Calculated properties

PBE0-D3(BJ)//ωB97X-D3(BJ) run on the gas-phase dissociative ionization e⁻ + SiHEt → SiEt⁺ + H + 2 e⁻ (remark: not checked against measurements) finished: thermodynamic threshold energy at 0 K = 9.90 eV
HSE06 on r²SCAN+rVV10 geometries run on HfO2 in the polar orthorhombic Pca2_1 structure with Y replacing 6.25% and Ti replacing 3.12% of the cations, charge-balanced by vacancies on 1.56% of the O sites, zero stress, single Hf29Y2TiO63 SQS, homogeneous polarization switching via the tetragonal phase (remark: the tetragonal structure is distorted) finished: calculated bandgap energy (at the transition state) = 4.5 eV
ωB97M-V//ωB97X-D3(BJ) run on gaseous C2F5CH=CH2, name: 3,3,4,4,4-pentafluoro-1-butene finished: C 2p weight in the hole orbital created by vertical ionization = 91 %, r_rms of the orbital vacated on vertical ionisation = 1.4 Å
r2SCAN meta-GGA run on CaPtSb in Pnma, No. 62, at the r2SCAN equilibrium geometry, lattice constants ordered b < a < c finished: ρλ along the a axis at constant λ = 27.1 ×10⁻¹⁶ Ω m², resistivity–mean free path product for transport along b, constant-λ approximation = 12.6 ×10⁻¹⁶ Ω m², product of bulk resistivity and electron mean free path for current along c, with constant mean free path = 24.8 ×10⁻¹⁶ Ω m², ρλ (constant λ, from direction-averaged σ) = 19.1 ×10⁻¹⁶ Ω m²
ωB97M-V/SMD//B3LYP-D4 run on the aqueous cleavage of the Si-O bond of Si(OSiH3)2Cl-OSiH3 (a cluster model of SiO2) by HF with H3O⁺, 3 further explicit waters, etchant at 1 mol/L, its parts already together, associative path (remark: this method missed its lab check) finished: gas-phase electronic component of the free-energy barrier at 25 °C = 15.4 kJ/mol, contribution of implicit solvation to the free energy of activation at 25 °C = -30.2 kJ/mol, ΔZPE term of the free-energy barrier ΔG‡ at 25 °C = 17.1 kJ/mol, thermal contribution to the activation enthalpy (excluding zero-point energy) at 25 °C = -3.1 kJ/mol, −TΔS‡ at 25 °C = 69.5 kJ/mol
r2SCAN meta-GGA run on amorphous InGaZnO4, O atom (bonded to 2 In and 1 Zn at 1.89 to 2.19 Å), defect-free, quenched sample 6 (remark: such values missed their lab check; a learned potential made the glass) finished: ¹⁷O quadrupolar coupling constant C_Q = 5.69 MHz, EFG asymmetry parameter η = 0.35
RPBE run on Si_3≡Si• defect near the interface of the HfO2/SiO2/Si(001) stack, 0.6 Å into the Si from interface 4, the lower (001) face of Si against SiO2, total charge 0, reaction: Si-H + H2O → Si-OH + H2 (remark: one path at one site in one model; an end point may not be fully relaxed; not checked against measurements) finished: ΔE_TS relative to a lone neutral passivated DB and H2O gas = 2.38 eV
ωB97M-V/SMD//B3LYP-D4 run on H3O⁺-promoted hydrolysis of the Si–N bond of the Si3N4 model cluster SiH(OH)2-NHSiH3 in water, 3 additional explicit H₂O, etchant at 1 mol L⁻¹, associative reaction path (remark: this method missed its lab check; the vibrations don't confirm a saddle) finished: G(TS1) − G(separated reactants) for Si–O formation at 25 °C = 38.1 kJ/mol
r2SCAN meta-GGA run on Si3N4, nitrogen recoil atom, beta-Si3N4 lattice, 182 atoms, 0 K, site with 3 Si nearest neighbours and on no triad axis, knock-on direction ca. 3° off [10-10], at 74° to an outgoing bond vector, extrapolating to pass 0.2 Å from an N site after 4.2 Å, single run at recoil energy 20.6 eV (remark: not checked against measurements) finished: stored defect energy after relaxation = 10.32 eV
ωB97M-V//ωB97X-D3(BJ) run on the gas-phase dissociative electron attachment e⁻ + Si(NH2)(NMe2) → Si(NH2)⁻ + NMe2 (remark: not checked against measurements; a ground state's spin is unsure) finished: thermodynamic threshold energy at 0 K = 3.85 eV
transition-state theory on HSE06-D3(BJ)//r²SCAN+rVV10 run on a-Al2O3 (7.2 OH/nm²), HfCl4 adsorbed on a full inhibitor layer of (dimethylamino)trimethylsilane (bound by SiMe3(NMe2) + H* → SiC3H9* + C2H7N; 2.7 per nm²), less one molecule per cell,, cell footprint 1.11 nm², gas pressure set to 10 Pa (remark: not checked against measurements; one patch of a glass that a learned potential made; the slab has a lower form; with estimated vibrations) finished: log10 of the equilibrium site occupancy (fraction of sites) by the intact molecule at 250 °C, neglecting reactions = 0.0
HSE06 hybrid DFT run on missing C atom near the interface of SiO2 on the polar faces of 4H-SiC, SiO2 on C-face 4H-SiC(000-1), interface 2, 0.6 Å deep in the 4H-SiC, site with 4 Si neighbours (remark: one site in one model; the defect moves or rebonds away from this site) finished: net magnetic moment (spin only) in charge state +2 = 0.00 μB, d(Si–Si), shortest across the vacancy in the +2 charge state = 3.10 Å
rev-vdW-DF2//r²SCAN+rVV10 run on H-terminated Si(100)-(2×1), one H per dimer atom, after substituting F for 0.8 H per nm², removal of one surface atom as SiF(g), 1.18 nm^2 surface supercell (remark: not checked against measurements; an upper bound) finished: removal energy at the easiest site found, with any ligands taken from the surface = 5.77 eV
r²SCAN+rVV10 run on dimerized Ge(100)-(2×1) slab with one Ge–SH and one Ge–H bond per dimer (all Ge–SH on the same side of the row), band of the S-H stretch of SH bonded to Ge (4 modes per cell), supercell cross-section 1.3 nm² finished: minimum harmonic wavenumber among the band's modes = 2572 cm^-1, highest harmonic frequency in the band = 2647 cm^-1
DFT (PBEsol) run on a 6-atom Al cluster on Ru(0001), unreacted with the surface (remark: the same calculation in r2SCAN+rVV10 missed its lab check; a much lower form may have been missed; a larger cell may hold a lower, longer shape) finished: energy of the heaped or upright form less the flat-lying form = 3.32 eV
r²SCAN+rVV10 in VASP run on CF3 adsorbed on bare Co(0001), coverage 1.19 per nm², intact (remark: this method missed its lab check) finished: adsorption energy E_ads (negative = exothermic) = -1.92 eV